Computed values

With r²SCAN, we obtain for K2B4O5(OH)4 [Pbcn] an elastic shear modulus of 15.1 GPa, a Young modulus of 39.0 GPa, a ν of 0.30, a density of 2.19 g/cm3, a K of 30.5 GPa and an elastic anisotropy (universal index) of 1.3.
Calculations on MgIn4Sn [C2/c] with r²SCAN yield an In 5s PDOS at E_F (states/eV/In atom) of 0.11, an In 5p PDOS at E_F (states/eV/In atom) of 0.32, a Sn 5s PDOS at E_F (states/eV/Sn atom) of 0.095 and a Sn 5p PDOS at E_F (states/eV/Sn atom) of 0.43.